Simulation summary

(100) Nb5V surface (C2/m), thickness t = 19.4 Å / PET-MAD-S 1.6 (machine-learned potential) / E_surf: 2.38 J/m^2
(010) ScPd6Ga2 surface (C2/m), thickness t = 9.0 Å / DFT-r2SCAN (remark: doubtful: the cells may differ in a second way, such as a distortion that only some of them made, so their differences needn't come from the stated change) / E_surf: 1.20 J/m^2
(11-20) SrGaSi surface (P-6m2), thickness t = 22.9 Å / r2SCAN+rVV10 / E_surf: 0.98 J/m^2
(11-20) Mg5Zn surface (P-6m2), thickness t = 9.4 Å / DFT-PBEsol / E_surf: 0.77 J/m^2
(100) Ba3Al2Ge2 surface (Immm), thickness t = 6.5 Å / DFT-r2SCAN / E_surf: 0.77 J/m^2
(010) In3Ga2As4Sb surface (Cm), thickness t = 6.4 Å / vdW-DF3-opt2 (remark: doubtful: it includes the strain energy of another functional's geometry) / E_surf: 0.62 J/m^2
(0001) Sr3IrN3 surface (P63/m), thickness t = 7.9 Å / DFT-PBEsol / E_surf: 0.69 J/m^2
(10-11) Pd2AuSn4 surface (R-3m), thickness t = 7.5 Å / optPBE-vdW (remark: doubtful: it includes the strain energy of another functional's geometry) / E_surf: 0.72 J/m^2
(100) Mn3Ga2Al2 surface (C2/m), thickness t = 8.1 Å / DFT-PBEsol / E_surf: 1.81 J/m^2
Ti2In5 (P4/mbm), (100) surface, 9.9 Å film / PET-OMat-S (machine-learned potential) / E_surf: 0.96 J/m^2
(100) Rb4IrO4 surface (I4/m), thickness t = 8.2 Å / DFT-HSE06 (remark: not the ground state) / E_surf: 0.42 J/m^2
(110) Mg2Zn3Al2 surface (C2/m), thickness t = 11.1 Å / OFR2 (remark: doubtful: it includes the strain energy of another functional's geometry) / E_surf: 0.92 J/m^2
VPd (Pnma), (110) surface, 9.8 Å film / SevenNet-l3i5 (machine-learned potential) / E_surf: 1.74 J/m^2
(010) Ti2Te3 surface (C2/m), thickness t = 3.7 Å / DFT-PBEsol / E_surf: 0.62 J/m^2
(100) NiBi4 surface (P4/nbm), thickness t = 13.0 Å / DFT-r2SCAN (remark: doubtful) / E_surf: 0.39 J/m^2
(11-20) MgB surface (R-3m), thickness t = 4.7 Å / DFT-r2SCAN / E_surf: 1.68 J/m^2
VPd2NiGe2 (P21/m), (001) surface, 21.6 Å film / DFT-r2SCAN (remark: doubtful) / E_surf: 1.46 J/m^2
Ca3SeC3 (P-6m2), (11-20) surface, 6.1 Å film / DFT-r2SCAN / E_surf: 1.01 J/m^2
(010) TaSiC2 surface (Cm), thickness t = 8.1 Å / DFT-PBEsol / E_surf: 2.14 J/m^2
(110) ZrAuGa surface (Pnma), thickness t = 3.4 Å / SevenNet-0 (machine-learned potential) / E_surf: 1.40 J/m^2
(11-20) MoNi2Si3 surface (R3m), thickness t = 7.5 Å / DFT-r2SCAN / E_surf: 1.92 J/m^2
(010) TiRuO3 surface (P21/m), thickness t = 11.0 Å / PBEsol+U (remark: doubtful: it includes the strain energy of another functional's geometry) / E_surf: 1.76 J/m^2
PtAuAg2 (Pmm2), (110) surface, 4.6 Å film / EAM (force field) / E_surf: 1.23 J/m^2
(110) InGaSb2 surface (Pmc21), thickness t = 11.6 Å / DFT (LDA) (remark: doubtful: it includes the strain energy of another functional's geometry) / E_surf: 0.51 J/m^2
(100) KAu3Sn3 surface (Pmmn), thickness t = 9.3 Å / HSE12s (remark: doubtful: it includes the strain energy of another functional's geometry) / E_surf: 0.46 J/m^2
MgPb3S2Se2 (R3m), (11-20) surface, 10.3 Å film / DFT-PBEsol / E_surf: 0.48 J/m^2
(11-20) ZrTa2WC4 surface (R3m), thickness t = 7.9 Å / DFT-PBEsol / E_surf: 3.35 J/m^2
(010) HfNb2MoC4 surface (C2/m), thickness t = 4.7 Å / r2SCAN+SOC (remark: doubtful: it includes the strain energy of another functional's geometry) / E_surf: 3.24 J/m^2
In (indium metal) (P4132), (001) surface plane, thickness t = 6.0 Å / DFT-r2SCAN / E_surf: 0.34 J/m^2 [measured: In (I4/mmm): mean surface energy = 0.63 J/m² (generally measured just below melting point)]
(001) Ti6CO2 surface (Pnnm), thickness t = 8.9 Å / DFT-PBEsol / E_surf: 2.14 J/m^2
(100) Mg2V3O8 surface (C2/m), thickness t = 14.6 Å / DFT-PBEsol / E_surf: 1.15 J/m^2
BaGaAl (P-6m2), (11-20) surface, 17.7 Å film / DFT-r2SCAN / E_surf: 0.89 J/m^2